Computed values

Task: estimate the DFT (PBEsol) result for orthorhombic Ca$_{3}$SiSe [Imma, #74] ((001) plane strained biaxially by -3%, remaining dimensions unchanged) (remark: without LO-TO splitting).
Answer: ω$_{max}$(Γ) 318 cm-1

Q: What does r2SCAN meta-GGA give for CsCl-type MgSc (uniaxial strain ε = +2% along [110]) (remark: without LO-TO splitting)?
A: The ω$_{max}$(Γ) is 272 cm-1.